| Crystal | System | Theory | Remark | ¹⁷O NMR quadrupolar coupling parameter C_Q [MHz] | η (EFG) |
|---|---|---|---|---|---|
| amorphous InGaZnO$_{4}$ cooled from the melt at 3 K/ps | O atom (neighbours Ga at 1.74 Å (which has 3 O), Zn at 1.95 Å (4 O), Zn at 2.00 Å (4 O); 3.03 Å from the defect) at an O vacancy (charge +2; the missing O was bonded to 1 In, 1 Ga and 1 Zn; nearest metals Zn at 2.2 Å, Ga at 2.5 Å, In at 2.7 Å, Ga at 3.2 Å and In at 3.4 Å) | LAK on r2SCAN geometries | such values missed their lab check; a learned potential made the glass | 5.45 | 0.69 |